With r2SCAN meta-GGA, we obtain for Ag substituting for Cu at the (211) twin boundary in θ-CuAl2 (one solute atom per 0.74 nm²) (remark: not checked against measurements) an impurity segregation energy at the most favourable site with respect to a substitutional lattice site in bulk CuAl2 (negative = exothermic) of -0.17 eV.

With r2SCAN meta-GGA, we obtain for Mn substituting for Al at the coincidence interface of Al-terminated θ-CuAl2(001) with Ti(0001) (Al-site substitution (most open site), one solute atom every 1.08 nm², 3:15 lattice match of surface cells, rotated 15°, Ti under 0.1% and -3.6% strain) (remark: not checked against measurements; an idealized interface, with no sites tried inside the Ti; the partner has distorted; the host has moments that may be an artifact; the interface was relaxed in a higher electronic state) an energy of the segregated solute minus that of the solute on a substitutional site in bulk CuAl2 of 0.23 eV.

Calculations on tin substituting for aluminum at the coincidence interface between Al-terminated θ-CuAl2(001) and TiN(001) (Γ = 1/0.72 atoms/nm², 1:4 interface supercell, twisted by 0°, TiN lattice strained 0.3% and 0.3%) with DFT (PBEsol) (remark: not checked against measurements; an idealized interface, with no sites tried inside the TiN; the solute relaxes over 1 Å off that site) yield an impurity segregation energy at the most favourable site with respect to a substitutional lattice site in bulk CuAl2 (negative = exothermic) of 0.38 eV.

Calculations on Ag substituting for Al at the coincidence interface of Al-terminated θ-CuAl2(001) with two sheets of graphene (most open Al site substituted, 1 solute/1.08 nm², supercell of 3:20 surface cells, relative rotation 15°, strain in graphene 3.5% and -0.4%) with r2SCAN+rVV10 (remark: not checked against measurements; an idealized interface, with no sites tried inside the graphene) yield an energy of the segregated solute minus that of the solute on a substitutional site in bulk CuAl2 of -0.26 eV.